Computed values

With r²SCAN, we obtain for an O atom (bonded to 3 Ga; 3.35 Å from the defect) at interstitial H (charge +1; as a hydroxyl; nearest metals Zn at 2.5 Å, In at 2.6 Å, Ga at 2.9 Å, Zn at 2.9 Å and Zn at 3.1 Å) in InGaZnO₄ (amorphous, quench rate = 3 K/ps) (remark: such values missed their lab check; a learned potential made the glass; includes a lasting rearrangement of the glass) a quadrupole coupling C_Q of ¹⁷O of 6.23 MHz and a field-gradient asymmetry η of 0.45.